Crystal & Case & Method & Remark & Result \\
\hline
amorphous In-Ga oxide (In:Ga = 2:1) & O atom (bonded to 3 In; to 3 In and 1 Ga without the defect; 2.90 Å from the defect) at interstitial H (charge +1; as a hydroxyl; nearest metals In at 2.6 Å, In at 2.6 Å, In at 2.9 Å, In at 3.2 Å and Ga at 3.4 Å) & LAK on r2SCAN geometries & such values missed their lab check; a learned potential made the glass & C_Q(¹⁷O) 2.15 MHz \\
SiMe3(OMe) adsorbed on bare θ-TaN(0001), ending in Ta & coverage 1.12 per nm², intact & vdW-DF2 & the same calculation in r2SCAN+rVV10 missed its lab check; the surface is metastable, as it has a lower form; at best metastable, as a reacted form is lower in r2SCAN+rVV10 & adsorption energy, negative when adsorption is favourable -0.50 eV \\